First-principles data

Formula & Space group & Case & Theory & Result & experiment \\
\hline
zinc-blende BP & F-43m & - & MACE-MPA-0+D3(BJ) (machine-learned potential) & formation energy -0.5 eV per atom & formation enthalpy = -27.6 kcal/mol (cubic, 298 K) \\
Pb2F2ClBr & P4mm & neutral antisite lead on the bromine sublattice (Pb_Br), 24-atom cell & DFT (PBEsol) & mean outward shift of the defect site's first shell of neighbours -0.002 Å; largest shift of a host atom 0.599 Å & - \\